Relaxed structures from a DFT study of the etch step (*NH)(*O)Si(OH)2 + H2O(g) → (*NH)Si(OH)3 + *OH (H2O breaking the Si-O back bond, with a neighbouring group of the surface as the proton's relay; once the site has reacted with 1 H2O) on amorphous Si2N2O with 1.7 NH2, 3.4 OH and 3.4 NH per nm²

They can include metastable forms, forms that only their symmetry keeps from distorting, and reference structures, such as a clean host or a free molecule. Many lattices were held, and may come from another functional. Learned potentials proposed many of the starting structures, and made any amorphous part.

A slab (28 H, 38 N, 20 O and 35 Si atoms), relaxed in r2SCAN+rVV10 with the first 43 atoms held:
121
Lattice="10.922 0 0 0.0679 10.7905 0 0 0 25" pbc="T T F"
H 0.708 9.594 6
H 10.115 7.177 6.79
N 0.896 10.101 6.853
H 7.609 5.787 6.981
H 4.85 7.588 7.139
H 3.106 3.447 7.18
H 0.412 4.178 7.151
H 6.426 8.573 7.28
H 3.903 5.499 7.486
H 7.761 3.693 7.649
O 9.733 1.228 7.785
H 4.053 0.94 7.923
N 7.094 8.241 7.956
Si 10.594 10.637 7.956
N 2.712 3.195 8.079
Si 4.576 6.609 8.206
Si 7.427 6.565 8.23
Si 10.137 7.73 8.165
N 9.49 9.339 8.226
N 7.232 0.273 8.261
Si 1.631 9.395 8.302
H 3.095 9.39 8.338
N 7.762 3.069 8.437
Si 1.142 3.917 8.402
H 6.286 0.528 8.525
Si 8.35 1.501 8.583
N 0.922 7.84 8.628
Si 3.59 1.934 8.909
Si 7.85 9.495 8.861
N 6.018 6.035 9.082
N 8.939 6.819 9.06
N 0.775 10.541 9.269
N 3.588 7.161 9.469
O 0.424 2.97 9.571
N 1.164 5.246 9.554
Si 1.85 6.815 9.665
O 4.874 2.335 9.835
O 2.588 1.441 10.069
Si 8.107 3.356 10.133
N 8.503 1.684 10.305
N 9.365 4.446 10.44
Si 9.002 6.091 10.548
Si 0.161 4.258 10.594
Si 1.466 0.427 10.613
N 7.662 9.667 10.611
Si 6.16 5.462 10.719
N 6.69 3.831 10.951
Si 3.835 7.155 11.189
Si 7.78 0.541 11.26
Si 5.577 2.566 11.28
O 10.331 6.603 11.303
O 2.446 10.007 11.276
N 7.508 6.332 11.355
N 2.104 7.232 11.35
O 4.785 5.86 11.485
N 0.45 1.016 11.906
N 6.281 1.12 11.965
Si 1.807 8.748 12.078
N 0.142 9.079 12.112
O 4.411 8.336 12.154
O 4.58 3.34 12.27
Si 7.962 9.222 12.316
N 0.369 4.012 12.351
N 8.812 10.732 12.539
Si 10.416 7.613 12.586
Si 10.475 10.591 12.704
Si 0.809 2.415 12.876
Si 7.937 6.455 13.001
N 8.813 7.923 12.97
N 2.43 2.299 13.335
Si 5.905 0.192 13.43
N 6.622 9.358 13.394
Si 3.699 3.395 13.592
Si 10.609 5.047 13.733
N 8.871 5.185 13.711
N 0.347 6.676 13.727
N 2.336 8.595 13.723
Si 3.994 8.979 13.651
N 4.277 10.7 13.669
O 3.407 4.893 14.128
N 6.775 6.502 14.225
O 10.911 2.099 14.273
O 10.709 10.424 14.342
Si 3.232 1.137 14.357
O 6.713 3.716 14.632
O 6.558 0.997 14.717
Si 6.453 8.141 14.699
Si 1.435 7.54 14.769
N 4.345 2.403 14.86
Si 7.578 5.079 14.919
N 4.799 8.342 15.004
Si 0.341 0.84 15.235
Si 5.995 2.419 15.302
N 10.915 4.504 15.328
N 2.037 0.627 15.476
H 10.896 9.04 15.459
H 10.259 3.784 15.609
H 0.913 4.171 15.604
H 4.292 7.705 15.606
Si 3.313 5.197 15.744
N 2.398 6.615 15.854
O 0.59 8.417 15.882
O 7.449 8.471 15.951
H 2.31 10.572 16.004
H 7.556 9.404 16.161
H 2.978 3.126 16.423
O 4.779 5.356 16.444
O 2.527 3.978 16.524
O 10.461 0.894 16.643
N 8.022 5.098 16.551
H 10.754 5.709 16.77
H 2.085 6.806 16.804
H 5.111 4.534 16.854
H 8.818 5.67 16.855
N 6.165 2.649 16.993
H 10.63 7.188 17.133
H 7.254 5.281 17.187
H 7.077 2.985 17.29
H 0.031 1.152 17.425
O 10.505 6.304 17.512
H 5.839 1.93 17.626

A slab (28 H, 38 N, 20 O and 35 Si atoms), relaxed in r2SCAN+rVV10 with the first 43 atoms held:
121
Lattice="10.922 0 0 0.0679 10.7905 0 0 0 25" pbc="T T F"
H 0.708 9.594 6
H 10.115 7.177 6.79
N 0.896 10.101 6.853
H 7.609 5.787 6.981
H 4.85 7.588 7.139
H 3.106 3.447 7.18
H 0.412 4.178 7.151
H 6.426 8.573 7.28
H 3.903 5.499 7.486
H 7.761 3.693 7.649
O 9.733 1.228 7.785
H 4.053 0.94 7.923
N 7.094 8.241 7.956
Si 10.594 10.637 7.956
N 2.712 3.195 8.079
Si 4.576 6.609 8.206
Si 7.427 6.565 8.23
Si 10.137 7.73 8.165
N 9.49 9.339 8.226
N 7.232 0.273 8.261
Si 1.631 9.395 8.302
H 3.095 9.39 8.338
N 7.762 3.069 8.437
Si 1.142 3.917 8.402
H 6.286 0.528 8.525
Si 8.35 1.501 8.583
N 0.922 7.84 8.628
Si 3.59 1.934 8.909
Si 7.85 9.495 8.861
N 6.018 6.035 9.082
N 8.939 6.819 9.06
N 0.775 10.541 9.269
N 3.588 7.161 9.469
O 0.424 2.97 9.571
N 1.164 5.246 9.554
Si 1.85 6.815 9.665
O 4.874 2.335 9.835
O 2.588 1.441 10.069
Si 8.107 3.356 10.133
N 8.503 1.684 10.305
N 9.365 4.446 10.44
Si 9.002 6.091 10.548
Si 0.161 4.258 10.594
Si 1.467 0.427 10.613
N 7.66 9.664 10.609
Si 6.158 5.458 10.718
N 6.689 3.83 10.95
Si 3.833 7.151 11.186
Si 7.77 0.545 11.262
Si 5.554 2.581 11.307
N 7.509 6.334 11.349
O 10.335 6.599 11.306
N 2.097 7.234 11.347
O 2.445 10.008 11.272
O 4.786 5.862 11.483
N 0.46 1.022 11.919
N 6.276 1.119 11.975
O 4.413 8.34 12.13
Si 1.813 8.751 12.08
N 0.147 9.088 12.143
O 4.605 3.385 12.324
N 0.399 4 12.343
Si 7.968 9.211 12.308
N 8.811 10.725 12.534
Si 10.422 7.617 12.587
Si 10.473 10.606 12.716
Si 0.879 2.408 12.875
Si 7.958 6.437 12.988
N 8.82 7.913 12.97
N 2.493 2.295 13.309
Si 5.923 0.164 13.435
N 6.634 9.32 13.39
Si 10.617 5.048 13.615
Si 4.001 8.953 13.64
Si 3.718 3.462 13.674
N 8.896 5.151 13.663
N 0.344 6.652 13.715
N 2.342 8.586 13.713
N 4.302 10.663 13.668
N 6.808 6.448 14.216
Si 3.286 1.132 14.328
O 0.068 2.188 14.305
O 3.324 4.868 14.307
O 10.694 10.508 14.358
O 6.869 3.558 14.61
O 6.601 0.916 14.733
Si 6.447 8.088 14.675
Si 1.45 7.52 14.76
N 4.401 2.369 14.851
Si 7.566 4.999 14.872
N 4.793 8.262 14.974
Si 0.394 0.89 15.244
Si 6.037 2.341 15.327
N 0.032 4.5 15.329
N 2.079 0.621 15.443
H 4.283 7.518 15.442
H 10.891 9.045 15.408
H 10.278 3.793 15.613
H 0.989 4.132 15.6
O 0.55 8.392 15.828
H 10.781 5.317 15.918
N 2.337 6.588 15.866
O 7.435 8.399 15.948
H 2.346 10.561 15.965
H 2.828 2.958 16.147
O 4.984 5.061 16.089
Si 3.297 5.154 16.127
H 7.624 9.332 16.096
O 2.36 3.763 16.412
N 8.115 5.075 16.477
O 10.538 1.006 16.664
H 2.078 6.944 16.782
H 8.211 5.985 16.91
N 6.317 2.37 17.017
H 5.281 5.127 17.003
H 7.727 4.381 17.109
H 0.152 1.228 17.429
H 6.794 1.577 17.424
H 5.546 2.65 17.608
O 3.332 5.442 17.864
H 3.707 6.292 18.113

A slab (28 H, 38 N, 20 O and 35 Si atoms), relaxed in r2SCAN+rVV10 with the first 43 atoms held:
121
Lattice="10.922 0 0 0.0679 10.7905 0 0 0 25" pbc="T T F"
H 0.708 9.594 6
H 10.115 7.177 6.79
N 0.896 10.101 6.853
H 7.609 5.787 6.981
H 4.85 7.588 7.139
H 3.106 3.447 7.18
H 0.412 4.178 7.151
H 6.426 8.573 7.28
H 3.903 5.499 7.486
H 7.761 3.693 7.649
O 9.733 1.228 7.785
H 4.053 0.94 7.923
N 7.094 8.241 7.956
Si 10.594 10.637 7.956
N 2.712 3.195 8.079
Si 4.576 6.609 8.206
Si 7.427 6.565 8.23
Si 10.137 7.73 8.165
N 9.49 9.339 8.226
N 7.232 0.273 8.261
Si 1.631 9.395 8.302
H 3.095 9.39 8.338
N 7.762 3.069 8.437
Si 1.142 3.917 8.402
H 6.286 0.528 8.525
Si 8.35 1.501 8.583
N 0.922 7.84 8.628
Si 3.59 1.934 8.909
Si 7.85 9.495 8.861
N 6.018 6.035 9.082
N 8.939 6.819 9.06
N 0.775 10.541 9.269
N 3.588 7.161 9.469
O 0.424 2.97 9.571
N 1.164 5.246 9.554
Si 1.85 6.815 9.665
O 4.874 2.335 9.835
O 2.588 1.441 10.069
Si 8.107 3.356 10.133
N 8.503 1.684 10.305
N 9.365 4.446 10.44
Si 9.002 6.091 10.548
Si 0.161 4.258 10.594
Si 1.464 0.427 10.614
N 7.654 9.661 10.606
Si 6.162 5.466 10.722
N 6.69 3.833 10.95
Si 3.832 7.163 11.194
Si 7.768 0.54 11.251
Si 5.572 2.573 11.283
O 10.327 6.598 11.321
O 2.44 10.016 11.297
N 7.515 6.327 11.365
N 2.1 7.238 11.35
O 4.794 5.877 11.492
N 0.426 1.016 11.889
N 6.271 1.117 11.954
Si 1.809 8.747 12.095
N 0.144 9.081 12.124
O 4.396 8.355 12.155
O 4.599 3.354 12.289
N 0.363 4.001 12.334
Si 7.963 9.22 12.309
N 8.802 10.731 12.527
Si 10.422 7.616 12.601
Si 10.462 10.594 12.691
Si 0.803 2.405 12.856
Si 7.965 6.445 13.008
N 8.815 7.926 12.977
N 2.425 2.257 13.287
Si 5.9 0.2 13.424
N 6.629 9.369 13.39
Si 3.631 3.426 13.553
Si 10.649 5.038 13.71
N 8.896 5.173 13.746
N 0.347 6.684 13.75
N 2.336 8.588 13.745
Si 3.989 8.988 13.663
N 4.28 10.712 13.699
O 3.119 4.918 13.905
N 6.797 6.501 14.227
O 10.897 2.129 14.264
O 10.67 10.459 14.333
Si 3.223 1.159 14.365
H 2.25 4.831 14.369
O 6.539 1.021 14.699
O 6.724 3.697 14.713
Si 6.454 8.148 14.679
Si 1.425 7.563 14.819
N 4.294 2.487 14.869
Si 7.558 5.078 14.922
N 4.804 8.335 14.995
Si 0.327 0.858 15.224
N 0.463 4.502 15.155
Si 5.945 2.404 15.339
H 10.811 9.056 15.397
N 2.015 0.628 15.457
H 4.374 7.551 15.47
H 0.297 3.6 15.558
H 0.6 5.21 15.864
O 0.5 8.454 15.852
O 7.461 8.468 15.937
H 2.288 10.578 15.99
N 2.274 6.726 16.088
H 7.689 9.396 16.05
H 3.316 3.472 16.24
O 4.834 5.844 16.399
O 10.463 0.957 16.642
N 7.764 5.262 16.602
H 5.652 5.547 16.831
O 2.885 4.048 16.902
Si 3.314 5.613 16.922
H 8.253 6.078 16.946
H 1.835 7.204 16.878
N 6.183 2.341 17.028
H 7.945 4.435 17.157
H 0.08 1.158 17.41
H 6.594 1.508 17.42
H 5.465 2.704 17.639
O 3.144 6.003 18.51
H 3.523 6.841 18.781

A slab (28 H, 38 N, 20 O and 35 Si atoms), relaxed in r2SCAN+rVV10 with the first 43 atoms held:
121
Lattice="10.922 0 0 0.0679 10.7905 0 0 0 25" pbc="T T F"
H 0.708 9.594 6
H 10.115 7.177 6.79
N 0.896 10.101 6.853
H 7.609 5.787 6.981
H 4.85 7.588 7.139
H 3.106 3.447 7.18
H 0.412 4.178 7.151
H 6.426 8.573 7.28
H 3.903 5.499 7.486
H 7.761 3.693 7.649
O 9.733 1.228 7.785
H 4.053 0.94 7.923
N 7.094 8.241 7.956
Si 10.594 10.637 7.956
N 2.712 3.195 8.079
Si 4.576 6.609 8.206
Si 7.427 6.565 8.23
Si 10.137 7.73 8.165
N 9.49 9.339 8.226
N 7.232 0.273 8.261
Si 1.631 9.395 8.302
H 3.095 9.39 8.338
N 7.762 3.069 8.437
Si 1.142 3.917 8.402
H 6.286 0.528 8.525
Si 8.35 1.501 8.583
N 0.922 7.84 8.628
Si 3.59 1.934 8.909
Si 7.85 9.495 8.861
N 6.018 6.035 9.082
N 8.939 6.819 9.06
N 0.775 10.541 9.269
N 3.588 7.161 9.469
O 0.424 2.97 9.571
N 1.164 5.246 9.554
Si 1.85 6.815 9.665
O 4.874 2.335 9.835
O 2.588 1.441 10.069
Si 8.107 3.356 10.133
N 8.503 1.684 10.305
N 9.365 4.446 10.44
Si 9.002 6.091 10.548
Si 0.161 4.258 10.594
Si 1.465 0.427 10.614
N 7.661 9.67 10.612
Si 6.156 5.462 10.715
N 6.692 3.833 10.951
Si 3.833 7.16 11.189
Si 7.777 0.547 11.266
Si 5.569 2.573 11.284
N 7.503 6.338 11.343
O 10.327 6.6 11.315
O 2.441 10.003 11.272
N 2.1 7.233 11.35
O 4.789 5.873 11.487
N 0.452 1.014 11.91
N 6.279 1.127 11.974
Si 1.798 8.749 12.078
N 0.134 9.077 12.129
O 4.573 3.378 12.249
O 4.41 8.341 12.155
Si 7.968 9.223 12.312
N 0.376 4.001 12.353
N 8.813 10.732 12.542
Si 10.412 7.608 12.603
Si 10.477 10.596 12.72
Si 0.838 2.405 12.881
Si 7.932 6.448 12.984
N 8.804 7.918 12.976
N 2.457 2.279 13.321
Si 5.914 0.196 13.443
N 6.629 9.353 13.392
Si 3.709 3.396 13.589
Si 3.981 8.988 13.645
Si 10.616 5.031 13.701
N 8.871 5.183 13.679
N 0.339 6.664 13.746
N 2.328 8.601 13.718
N 4.294 10.693 13.702
O 3.377 4.878 14.14
N 6.772 6.482 14.219
O 10.932 2.12 14.279
Si 3.259 1.154 14.392
O 10.713 10.45 14.358
O 6.609 0.97 14.724
Si 6.454 8.128 14.67
N 4.412 2.403 14.803
O 6.85 3.657 14.791
Si 1.437 7.548 14.78
Si 7.612 5.085 14.923
N 4.794 8.322 15.003
Si 0.377 0.856 15.248
Si 6.014 2.368 15.342
N 0.056 4.472 15.309
N 2.054 0.65 15.485
H 4.292 7.565 15.465
H 10.885 9.016 15.513
H 10.414 3.67 15.564
Si 3.23 5.131 15.771
N 2.454 6.651 15.83
H 10.7 5.229 15.934
O 0.571 8.371 15.905
O 7.427 8.46 15.951
H 1.484 3.982 16.11
H 7.626 9.395 16.076
H 2.359 0.002 16.208
H 4.621 9.623 16.34
O 2.395 3.962 16.516
O 4.68 5.246 16.51
N 8.115 5.297 16.534
O 10.499 0.952 16.662
H 8.307 6.258 16.799
H 2.255 6.948 16.782
H 5.012 4.417 16.9
O 4.422 10.308 17.023
N 6.052 2.482 17.056
H 7.532 4.866 17.24
H 0.112 1.205 17.418
H 5.427 1.818 17.504
H 6.962 2.416 17.498
H 4.615 9.868 17.856

A slab (28 H, 38 N, 20 O and 35 Si atoms), relaxed in r2SCAN+rVV10 with the first 43 atoms held:
121
Lattice="10.922 0 0 0.0679 10.7905 0 0 0 25" pbc="T T F"
H 0.708 9.594 6
H 10.115 7.177 6.79
N 0.896 10.101 6.853
H 7.609 5.787 6.981
H 4.85 7.588 7.139
H 3.106 3.447 7.18
H 0.412 4.178 7.151
H 6.426 8.573 7.28
H 3.903 5.499 7.486
H 7.761 3.693 7.649
O 9.733 1.228 7.785
H 4.053 0.94 7.923
N 7.094 8.241 7.956
Si 10.594 10.637 7.956
N 2.712 3.195 8.079
Si 4.576 6.609 8.206
Si 7.427 6.565 8.23
Si 10.137 7.73 8.165
N 9.49 9.339 8.226
N 7.232 0.273 8.261
Si 1.631 9.395 8.302
H 3.095 9.39 8.338
N 7.762 3.069 8.437
Si 1.142 3.917 8.402
H 6.286 0.528 8.525
Si 8.35 1.501 8.583
N 0.922 7.84 8.628
Si 3.59 1.934 8.909
Si 7.85 9.495 8.861
N 6.018 6.035 9.082
N 8.939 6.819 9.06
N 0.775 10.541 9.269
N 3.588 7.161 9.469
O 0.424 2.97 9.571
N 1.164 5.246 9.554
Si 1.85 6.815 9.665
O 4.874 2.335 9.835
O 2.588 1.441 10.069
Si 8.107 3.356 10.133
N 8.503 1.684 10.305
N 9.365 4.446 10.44
Si 9.002 6.091 10.548
Si 0.161 4.258 10.594
Si 1.465 0.428 10.613
N 7.659 9.669 10.612
Si 6.158 5.462 10.717
N 6.691 3.832 10.952
Si 3.834 7.162 11.188
Si 7.777 0.545 11.265
Si 5.57 2.572 11.284
N 7.507 6.333 11.347
O 10.328 6.604 11.312
N 2.1 7.233 11.35
O 2.441 10.004 11.269
O 4.79 5.873 11.486
N 0.455 1.015 11.912
N 6.283 1.129 11.979
O 4.408 8.348 12.145
Si 1.8 8.75 12.075
N 0.135 9.079 12.131
O 4.57 3.375 12.246
Si 7.964 9.219 12.315
N 0.371 4.008 12.351
N 8.81 10.73 12.541
Si 10.411 7.608 12.601
Si 10.473 10.597 12.715
Si 0.831 2.416 12.875
Si 7.94 6.442 12.988
N 8.805 7.916 12.978
N 2.448 2.304 13.33
Si 5.913 0.188 13.443
N 6.626 9.346 13.396
Si 3.709 3.413 13.589
Si 3.988 8.986 13.644
Si 10.623 5.032 13.725
N 8.876 5.181 13.704
N 0.337 6.671 13.748
N 2.331 8.605 13.714
N 4.288 10.699 13.675
O 3.401 4.902 14.132
N 6.765 6.472 14.205
O 10.92 2.12 14.269
Si 3.258 1.156 14.359
O 10.694 10.453 14.36
O 6.596 0.952 14.74
Si 6.43 8.115 14.674
N 4.411 2.404 14.794
O 6.885 3.624 14.777
Si 1.444 7.551 14.768
Si 7.587 5.086 14.922
N 4.787 8.325 14.99
Si 0.368 0.864 15.235
Si 6.011 2.364 15.334
N 0.118 4.461 15.301
N 2.054 0.608 15.446
H 10.919 9.081 15.422
H 10.485 3.667 15.592
H 4.267 7.67 15.565
Si 3.257 5.168 15.76
N 2.425 6.655 15.842
O 0.579 8.435 15.864
H 2.319 10.537 15.948
H 10.908 5.213 15.991
O 7.425 8.38 15.957
H 1.567 3.949 16.126
H 7.523 9.3 16.222
O 2.479 3.967 16.52
O 4.719 5.322 16.471
N 7.952 5.383 16.57
O 10.513 0.977 16.658
H 2.115 6.842 16.794
H 5.068 4.517 16.886
H 7.667 6.319 16.851
N 6.038 2.491 17.049
H 10.639 7.231 17.052
H 7.57 4.713 17.226
H 9.652 6.062 17.281
H 0.141 1.179 17.419
H 5.272 2.037 17.531
H 6.902 2.284 17.537
O 10.545 6.378 17.51

A slab (28 H, 38 N, 20 O and 35 Si atoms), relaxed in r2SCAN+rVV10 with the first 43 atoms held:
121
Lattice="10.922 0 0 0.0679 10.7905 0 0 0 25" pbc="T T F"
H 0.708 9.594 6
H 10.115 7.177 6.79
N 0.896 10.101 6.853
H 7.609 5.787 6.981
H 4.85 7.588 7.139
H 3.106 3.447 7.18
H 0.412 4.178 7.151
H 6.426 8.573 7.28
H 3.903 5.499 7.486
H 7.761 3.693 7.649
O 9.733 1.228 7.785
H 4.053 0.94 7.923
N 7.094 8.241 7.956
Si 10.594 10.637 7.956
N 2.712 3.195 8.079
Si 4.576 6.609 8.206
Si 7.427 6.565 8.23
Si 10.137 7.73 8.165
N 9.49 9.339 8.226
N 7.232 0.273 8.261
Si 1.631 9.395 8.302
H 3.095 9.39 8.338
N 7.762 3.069 8.437
Si 1.142 3.917 8.402
H 6.286 0.528 8.525
Si 8.35 1.501 8.583
N 0.922 7.84 8.628
Si 3.59 1.934 8.909
Si 7.85 9.495 8.861
N 6.018 6.035 9.082
N 8.939 6.819 9.06
N 0.775 10.541 9.269
N 3.588 7.161 9.469
O 0.424 2.97 9.571
N 1.164 5.246 9.554
Si 1.85 6.815 9.665
O 4.874 2.335 9.835
O 2.588 1.441 10.069
Si 8.107 3.356 10.133
N 8.503 1.684 10.305
N 9.365 4.446 10.44
Si 9.002 6.091 10.548
Si 0.161 4.258 10.594
Si 1.466 0.427 10.614
N 7.662 9.665 10.609
Si 6.156 5.462 10.716
N 6.691 3.832 10.951
Si 3.832 7.163 11.191
Si 7.779 0.541 11.261
Si 5.572 2.569 11.283
N 7.504 6.333 11.348
O 10.33 6.602 11.307
O 2.442 10.001 11.265
N 2.099 7.232 11.35
O 4.789 5.874 11.487
N 0.464 1.017 11.916
N 6.277 1.117 11.96
Si 1.797 8.75 12.075
N 0.132 9.079 12.123
O 4.398 8.346 12.16
O 4.591 3.369 12.271
Si 7.968 9.215 12.309
N 0.383 4.003 12.353
N 8.814 10.726 12.537
Si 10.409 7.609 12.594
Si 10.478 10.599 12.716
Si 0.849 2.411 12.888
Si 7.937 6.432 12.991
N 8.803 7.91 12.975
Si 5.91 0.186 13.425
N 2.465 2.298 13.352
N 6.625 9.342 13.382
Si 3.734 3.396 13.616
Si 10.622 5.03 13.706
N 8.873 5.163 13.687
N 0.333 6.668 13.738
N 2.316 8.614 13.72
Si 3.972 8.996 13.653
N 4.289 10.703 13.695
O 3.433 4.892 14.164
N 6.779 6.468 14.228
O 10.93 2.122 14.279
Si 3.263 1.158 14.419
O 10.713 10.456 14.352
O 6.63 0.959 14.691
Si 6.448 8.119 14.665
N 4.422 2.406 14.84
Si 1.407 7.574 14.774
O 6.856 3.643 14.872
Si 7.616 5.078 14.945
N 4.794 8.327 14.997
Si 0.373 0.858 15.251
N 0.097 4.481 15.313
Si 6.027 2.322 15.367
N 2.046 0.664 15.502
H 4.284 7.612 15.508
H 10.837 9.03 15.494
H 10.49 3.652 15.558
Si 3.247 5.199 15.764
N 2.406 6.679 15.835
H 10.693 5.223 15.933
O 0.52 8.384 15.89
O 7.43 8.442 15.944
H 7.639 9.373 16.076
H 1.552 4.03 16.226
H 2.382 0.063 16.255
O 4.756 5.335 16.407
H 4.677 9.743 16.447
N 8.148 5.34 16.535
O 2.471 4.051 16.604
O 10.477 0.963 16.656
H 8.257 6.304 16.83
H 2.149 6.94 16.783
H 4.936 0.32 17.124
N 6.092 2.051 17.061
O 4.339 10.4 17.083
H 7.775 4.765 17.275
H 0.095 1.114 17.435
H 4.795 5.507 17.35
H 6.983 1.836 17.49
H 5.553 2.673 17.648

A slab (28 H, 38 N, 20 O and 35 Si atoms), relaxed in r2SCAN+rVV10 with the first 43 atoms held:
121
Lattice="10.922 0 0 0.0679 10.7905 0 0 0 25" pbc="T T F"
H 0.708 9.594 6
H 10.115 7.177 6.79
N 0.896 10.101 6.853
H 7.609 5.787 6.981
H 4.85 7.588 7.139
H 3.106 3.447 7.18
H 0.412 4.178 7.151
H 6.426 8.573 7.28
H 3.903 5.499 7.486
H 7.761 3.693 7.649
O 9.733 1.228 7.785
H 4.053 0.94 7.923
N 7.094 8.241 7.956
Si 10.594 10.637 7.956
N 2.712 3.195 8.079
Si 4.576 6.609 8.206
Si 7.427 6.565 8.23
Si 10.137 7.73 8.165
N 9.49 9.339 8.226
N 7.232 0.273 8.261
Si 1.631 9.395 8.302
H 3.095 9.39 8.338
N 7.762 3.069 8.437
Si 1.142 3.917 8.402
H 6.286 0.528 8.525
Si 8.35 1.501 8.583
N 0.922 7.84 8.628
Si 3.59 1.934 8.909
Si 7.85 9.495 8.861
N 6.018 6.035 9.082
N 8.939 6.819 9.06
N 0.775 10.541 9.269
N 3.588 7.161 9.469
O 0.424 2.97 9.571
N 1.164 5.246 9.554
Si 1.85 6.815 9.665
O 4.874 2.335 9.835
O 2.588 1.441 10.069
Si 8.107 3.356 10.133
N 8.503 1.684 10.305
N 9.365 4.446 10.44
Si 9.002 6.091 10.548
Si 0.161 4.258 10.594
Si 1.466 0.427 10.613
N 7.66 9.667 10.611
Si 6.16 5.462 10.719
N 6.69 3.831 10.951
Si 3.836 7.155 11.189
Si 7.779 0.542 11.26
Si 5.576 2.566 11.28
O 10.331 6.603 11.303
O 2.446 10.007 11.276
N 7.508 6.331 11.355
N 2.104 7.231 11.35
O 4.785 5.86 11.485
N 0.451 1.015 11.908
N 6.282 1.122 11.967
Si 1.808 8.748 12.078
N 0.143 9.079 12.114
O 4.413 8.336 12.153
O 4.579 3.34 12.269
Si 7.963 9.222 12.315
N 0.368 4.011 12.351
N 8.813 10.731 12.538
Si 10.417 7.612 12.586
Si 10.475 10.59 12.704
Si 0.809 2.415 12.877
Si 7.938 6.453 13.001
N 8.813 7.922 12.969
N 2.429 2.299 13.336
Si 5.906 0.194 13.432
N 6.623 9.359 13.394
Si 3.699 3.395 13.592
Si 10.61 5.047 13.734
N 8.872 5.184 13.714
N 0.348 6.676 13.727
N 2.338 8.594 13.722
Si 3.997 8.978 13.65
N 4.278 10.7 13.668
O 3.408 4.893 14.129
N 6.775 6.502 14.225
O 10.912 2.099 14.275
O 10.706 10.425 14.343
Si 3.233 1.136 14.356
O 6.715 3.717 14.635
O 6.558 0.997 14.721
Si 6.456 8.142 14.699
Si 1.437 7.541 14.769
N 4.346 2.403 14.859
Si 7.578 5.082 14.921
N 4.802 8.343 15.004
Si 0.342 0.839 15.236
Si 5.996 2.421 15.305
N 10.916 4.504 15.33
N 2.038 0.622 15.473
H 10.895 9.04 15.456
H 10.262 3.781 15.611
H 0.916 4.175 15.608
H 4.295 7.706 15.606
Si 3.318 5.199 15.745
N 2.399 6.614 15.855
O 0.591 8.419 15.88
O 7.454 8.474 15.95
H 2.308 10.561 15.993
H 7.568 9.409 16.151
H 2.988 3.13 16.428
O 4.786 5.359 16.439
O 2.535 3.981 16.529
O 10.466 0.894 16.645
N 8.018 5.11 16.556
H 8.825 5.672 16.848
H 10.76 5.711 16.768
H 2.076 6.8 16.804
H 5.12 4.537 16.85
N 6.16 2.656 16.995
H 10.631 7.19 17.127
H 7.252 5.331 17.183
H 7.068 3 17.294
H 0.042 1.141 17.428
O 10.515 6.308 17.511
H 5.829 1.945 17.634

A slab (28 H, 38 N, 20 O and 35 Si atoms), relaxed in r2SCAN+rVV10 with the first 43 atoms held:
121
Lattice="10.922 0 0 0.0679 10.7905 0 0 0 25" pbc="T T F"
H 0.708 9.594 6
H 10.115 7.177 6.79
N 0.896 10.101 6.853
H 7.609 5.787 6.981
H 4.85 7.588 7.139
H 3.106 3.447 7.18
H 0.412 4.178 7.151
H 6.426 8.573 7.28
H 3.903 5.499 7.486
H 7.761 3.693 7.649
O 9.733 1.228 7.785
H 4.053 0.94 7.923
N 7.094 8.241 7.956
Si 10.594 10.637 7.956
N 2.712 3.195 8.079
Si 4.576 6.609 8.206
Si 7.427 6.565 8.23
Si 10.137 7.73 8.165
N 9.49 9.339 8.226
N 7.232 0.273 8.261
Si 1.631 9.395 8.302
H 3.095 9.39 8.338
N 7.762 3.069 8.437
Si 1.142 3.917 8.402
H 6.286 0.528 8.525
Si 8.35 1.501 8.583
N 0.922 7.84 8.628
Si 3.59 1.934 8.909
Si 7.85 9.495 8.861
N 6.018 6.035 9.082
N 8.939 6.819 9.06
N 0.775 10.541 9.269
N 3.588 7.161 9.469
O 0.424 2.97 9.571
N 1.164 5.246 9.554
Si 1.85 6.815 9.665
O 4.874 2.335 9.835
O 2.588 1.441 10.069
Si 8.107 3.356 10.133
N 8.503 1.684 10.305
N 9.365 4.446 10.44
Si 9.002 6.091 10.548
Si 0.161 4.258 10.594
Si 1.466 0.431 10.61
N 7.662 9.666 10.61
Si 6.161 5.464 10.721
N 6.688 3.83 10.953
Si 3.829 7.166 11.187
Si 7.772 0.544 11.261
Si 5.566 2.567 11.289
O 10.332 6.604 11.303
N 2.097 7.24 11.349
O 2.445 10.016 11.278
N 7.51 6.33 11.366
O 4.801 5.891 11.494
N 0.461 1.027 11.902
N 6.269 1.112 11.972
O 4.377 8.381 12.128
Si 1.799 8.758 12.074
N 0.134 9.088 12.107
O 4.585 3.33 12.288
N 0.401 4.007 12.337
Si 7.974 9.223 12.309
N 8.816 10.737 12.534
Si 10.417 7.617 12.582
Si 10.48 10.608 12.697
Si 0.852 2.416 12.873
Si 7.971 6.433 13.007
N 8.815 7.921 12.973
Si 5.913 0.193 13.45
N 2.457 2.291 13.373
N 6.64 9.363 13.391
Si 3.71 3.433 13.628
Si 3.966 8.974 13.648
Si 10.665 5.03 13.703
N 8.912 5.153 13.683
N 0.333 6.684 13.736
N 2.302 8.629 13.729
N 4.304 10.674 13.805
O 3.432 4.989 13.907
O 10.904 2.127 14.25
N 6.868 6.498 14.295
O 10.718 10.463 14.335
Si 3.256 1.174 14.444
O 6.595 0.987 14.725
H 2.96 5.324 14.704
Si 6.46 8.142 14.673
O 6.785 3.716 14.795
H 4.533 7.097 14.75
Si 1.382 7.594 14.78
N 4.39 2.444 14.882
N 4.761 8.085 14.874
Si 7.671 5.072 14.956
Si 0.344 0.881 15.239
N 0.255 4.491 15.257
Si 6.031 2.389 15.371
H 10.765 9.065 15.41
N 2.022 0.678 15.528
H 10.802 3.595 15.534
N 2.394 6.687 15.838
O 0.436 8.429 15.848
H 10.871 5.174 15.951
H 3.269 7.201 15.963
O 7.323 8.601 15.985
H 7.459 9.553 16.05
H 2.299 10.749 16.213
N 8.082 5.235 16.583
O 10.516 1.022 16.669
H 9.555 1.075 16.663
H 1.822 3.9 16.831
H 8.54 6.066 16.926
N 6.411 2.304 17.036
H 8.312 4.425 17.139
H 0.117 7.207 17.295
Si 1.956 6.028 17.378
H 6.099 1.487 17.545
O 2.232 4.433 17.525
H 6.199 3.128 17.585
O 0.363 6.327 17.633
O 2.947 6.77 18.439
H 3.13 6.307 19.259
